Cu4Ni2InSn (Imma) was studied in HSE06 hybrid DFT, where its formation energy equals -0.09 eV/atom.

Within r²SCAN+SOC, a neutral Ca-on-La antisite in BaCaLa (P4/nmm) (24-atom cell, from the pure elements) is found to have a formation energy of 0.19 eV.

Ga-site In (In_Ga) in orthorhombic GaRhY (Pnma) (on 1 of 8 sublattice sites) was studied in r²SCAN+SOC, where its density of states within about 0.4 eV of the Fermi level equals 0.553 states/eV per atom.

A neutral missing Sb atom (v_Sb) (site 2 of 2) in monoclinic Al₈PAs₅Sb₂ (Pm) (calculated in a cell of 64 atoms) was studied in r²SCAN+D3(BJ), where its net spin moment of the cell equals 1 μB and its largest spin moment on one atom equals 0.211 μB.

The (001) surface of Cu8Sn (I4/mmm) (7.4 Å film) was studied in WC (remark: doubtful: it includes the strain energy of another functional's geometry), where its surface energy equals 1.74 J/m2.

Zn-site Bi (Bi_Zn) in tetragonal SnZnTl₂Se₄ (I-42m) (on 1 of 4 sublattice sites) was studied in r2SCAN meta-GGA, where its lattice constant a equals 8.212 Å, its lattice constant c equals 6.784 Å, its mean distance from the doped site to its 4 nearest neighbours equals 2.840 Å and its change in volume per atom equals 3.131 %.

Within DFT (PBEsol), Zr2PdGe2 (C2/m) is found to have a density of states within about 0.4 eV of the Fermi level of 0.488 states/eV per atom.

A 2D sheet of trigonal GaInSTe (P-3m1) (layer count 2) was studied in HSE06+D3, where its calculated smallest direct gap equals 0.795 eV.

orthorhombic Al₄CrHf (Pmma) was studied in r2SCAN meta-GGA, where its volume equals 16.5 Å³/atom.

Within HSE06 hybrid DFT, S-site Cl (Cl_S) (site 5 of 5) in monoclinic HgSn₂Pb₂S₅ (Cm) (on 1 of 15 sublattice sites) is found to have a calculated widest gap near the Fermi level of 0.755 eV and a calculated gap between filled and empty levels of 0.000 eV.

The (11-20) surface of CsBrF6 (R-3m) (11.5 Å film) was studied in r2SCAN meta-GGA, where its electron affinity equals 4.32 eV.

Ba-site Bi (Bi_Ba) (10-fold site) in monoclinic IrBaO₃ (C2/c) (on 1 of 6 sublattice sites) was studied in optB88-vdW, where its density of states within about 0.4 eV of the Fermi level equals 0.536 states/eV per atom.